First-principles data

According to HSE06+SOC, CuCo4GaS8 (space group F-43m) has an intrinsic carrier density at 900 K of 2.8e+16 per cm³.

At the r2SCAN+SOC level, Sr3Co(CN)3 (space group P63/m) (remark: The undoped crystal's own electrons and holes change the coefficient by 10 μV/K or more up to 10¹⁸ per cm³ at 900 K, and the second set's often at heavier doping and lower temperature too. Those values hang on the gap, and on giving electrons and holes the same relaxation time. r2SCAN usually makes a gap too narrow. HSE06 gives these bands a gap of 1.68 eV) shows an intrinsic carrier density at 900 K of 2e+17 per cm³.

At the HSE06+SOC level, Cd2TeSe (space group P3m1) shows an intrinsic carrier density at 600 K of 4.7e+15 per cm³ and an intrinsic carrier density at 900 K of 1.2e+17 per cm³.

According to HSE06+SOC, LaPdScTe3 (space group P2_1/m) has an intrinsic carrier density at room temperature of 2.3e+19 per cm³, an intrinsic carrier density at 600 K of 3.7e+19 per cm³ and an intrinsic carrier density at 900 K of 5.9e+19 per cm³.

According to HSE06+SOC, LuRh3C (space group Pm-3m) has an intrinsic carrier density at room temperature of 3.1e+20 per cm³, an intrinsic carrier density at 600 K of 3.3e+20 per cm³ and an intrinsic carrier density at 900 K of 3.9e+20 per cm³.

According to r2SCAN+SOC, Sr2Bi3 (space group Pnna) (remark: The undoped crystal's own electrons and holes change the coefficient by 10 μV/K or more up to 10²¹ per cm³ at 300 K, up to 10²¹ at 600 K and up to 10²¹ at 900 K, and the second set's often at heavier doping and lower temperature too. Those values, of which some even have their sign reversed, hang on the overlap, and on giving electrons and holes the same relaxation time. r2SCAN can close a real gap. HSE06 gives these bands no gap) has an intrinsic carrier density at room temperature of 9.5e+20 per cm³, an intrinsic carrier density at 600 K of 9.8e+20 per cm³ and an intrinsic carrier density at 900 K of 1e+21 per cm³.

According to r2SCAN+SOC, pyrite-type PtSb2 (space group Pa-3) (remark: The undoped crystal's own electrons and holes change the coefficient by 10 μV/K or more up to 10¹⁹ per cm³ at 300 K, up to 10²⁰ at 600 K and up to 10²⁰ at 900 K, and the second set's often at heavier doping and lower temperature too. Those values hang on the gap, and on giving electrons and holes the same relaxation time. HSE06 gives these bands a gap of 0.11 eV) has an intrinsic carrier density at room temperature of 9e+18 per cm³, an intrinsic carrier density at 600 K of 4.8e+19 per cm³ and an intrinsic carrier density at 900 K of 1.2e+20 per cm³.

At the r2SCAN+SOC level, Hf2Se3S3 (space group Pm) (remark: The undoped crystal's own electrons and holes change the coefficient by 10 μV/K or more up to 10¹⁸ per cm³ at 600 K and up to 10¹⁹ at 900 K, and the second set's often at heavier doping and lower temperature too. Those values hang on the gap, and on giving electrons and holes the same relaxation time. r2SCAN usually makes a gap too narrow. HSE06 gives these bands a gap of 1.21 eV) shows an intrinsic carrier density at 600 K of 7.7e+16 per cm³ and an intrinsic carrier density at 900 K of 1.7e+18 per cm³.

According to r2SCAN+SOC, Ag4CdGe2S7 (space group Cc) (remark: The undoped crystal's own electrons and holes change the coefficient by 10 μV/K or more up to 10¹⁸ per cm³ at 900 K, and the second set's often at heavier doping and lower temperature too. Those values hang on the gap, and on giving electrons and holes the same relaxation time. r2SCAN usually makes a gap too narrow. HSE06 gives these bands a gap of 1.85 eV) has an intrinsic carrier density at 900 K of 6.6e+16 per cm³.

According to HSE06+SOC, Ba5Sb2OSe (space group P4/mmm) has an intrinsic carrier density at 600 K of 2e+15 per cm³ and an intrinsic carrier density at 900 K of 8.6e+16 per cm³.

According to r2SCAN+SOC, SrBiCuSe3 (space group P21/m) (remark: The undoped crystal's own electrons and holes change the coefficient by 10 μV/K or more up to 10¹⁸ per cm³ at 300 K, up to 10¹⁹ at 600 K and up to 10²⁰ at 900 K, and the second set's often at heavier doping and lower temperature too. Those values, of which some even have their sign reversed, hang on the gap, and on giving electrons and holes the same relaxation time. r2SCAN usually makes a gap too narrow. HSE06 gives these bands a gap of 0.93 eV) has an intrinsic carrier density at room temperature of 8.6e+16 per cm³, an intrinsic carrier density at 600 K of 5.7e+18 per cm³ and an intrinsic carrier density at 900 K of 2.8e+19 per cm³.

At the HSE06+SOC level, In2SnTe (space group I-42d) shows an intrinsic carrier density at room temperature of 2.5e+16 per cm³, an intrinsic carrier density at 600 K of 4.7e+17 per cm³ and an intrinsic carrier density at 900 K of 1.9e+18 per cm³.